Within HSE06 ΔSCF on r2SCAN+rVV10 geometries, a surface Hf atom (bonded to 6 O, and to O of the adsorbate; 1.0 Å below the adsorbate-free surface's top heavy atom; one of 2 alike) beside intact adsorbed acetylacetone (enol) on clean ($\bar{1}$11) face of HfO$_2$ in the monoclinic phase (coverage 0.76 × 10¹⁴ cm⁻²) (remark: its lab check passed, but had no case like this; its calibration, in a metal, may not carry over; at best metastable, as a reacted form is lower; less sure for a transition metal in a compound) is found to have a Hf 4f7/2 core-level binding energy (CLBE, from the surface's pre-adsorption vacuum level, aligned to one measured peak) of 21.63 eV. A Hf atom (bonded to 4 O, and to O of the surface) of intact adsorbed Hf(OMe)4 on TiN(111), with a full layer of O in the places of the next N, and H on one O in three (coverage 1.08 per nm²) was studied in r2SCAN ΔSCF on r2SCAN+rVV10 geometries (remark: its lab check passed, but had no case like this; an idealized termination; its calibration, in a metal, may not carry over; the hole is probably overscreened in this small cell; less sure for a transition metal in a compound), where its Hf 4f7/2 XPS peak position on a Fermi-referenced binding-energy scale calibrated with one measured line equals 17.00 eV. Within PBEsol ΔSCF on r2SCAN+rVV10 geometries, a Hf atom (in C4H13HfN2O; bonded to 2 N and O, and to 2 O of the surface) of the adsorbed product of the step O-Hf(C5H5)(NMe2)2* + H2O → O-Hf(NMe2)2(OH)* + CpH (earlier: HfCp(NMe2)3 binds at O-H and loses NMe2 as HNMe2) on (101)-oriented α-cristobalite SiO$_2$ with a single-silanol surface concentration of 4.9 × 10¹⁴ cm⁻² (coverage 0.61 × 10¹⁴ cm⁻²) (remark: its lab check passed, but had no case like this; its calibration, in a metal, may not carry over; the product may have lower forms; less sure for a transition metal in a compound) is found to have a Hf 4f7/2 core-level binding energy (CLBE, from the surface's pre-adsorption vacuum level, aligned to one measured peak) of 21.50 eV.